{"compound": "In2S3", "space_group": "R-3c", "method": "revPBE+D3(BJ)", "lowest zone-centre optic mode frequency (negative when imaginary) [cm-1]": 56.38}
{"compound": "Al₂AsSb", "space_group": "P4̄m2", "method": "PBEsol", "lowest zone-centre optic mode frequency (negative when imaginary) [cm-1]": 74.15}
{"compound": "KMgScN2", "space_group": "P-4m2", "system": "+1.6% uniaxial strain along [001]", "method": "PET-OMAD-S+D3(BJ) (machine-learned potential)", "lowest zone-centre optic mode frequency (negative when imaginary) [cm-1]": 49.60}
{"compound": "In₄AlP₄Bi", "space_group": "Cm", "method": "SevenNet-0 (machine-learned potential)", "lowest zone-centre optic mode frequency (negative when imaginary) [cm-1]": 37.36}